DFT results

With PBEsol, we obtain for CaWO4 (calcium wolframate) in I4_1/a (ε_biax = +1.5% in the (001) plane) a static εr of 11.7. When unstrained CaWO4 (I41/a) is measured, the static permittivity is 10 (ceramic, microwave frequency).
With r2SCAN, we obtain for NaCuC2 in P4/mmm (under uniaxial strain of -0.5% in the [100] direction) (remark: doubtful) a static εr of 6.5.
Calculations on CuTlGeS4 in I-4 (on the lattice of CuInGeS4) with PBEsol (remark: doubtful) yield a static εr of 14.7.
With r2SCAN, we obtain for scheelite-type SrMoO4 in I41/a (+4.5% biaxial strain in the (100) plane) a static εr of 10.1. In experiments on unstrained SrMoO4 (I41/a), the static permittivity is 9.49 (ceramic, microwave frequency).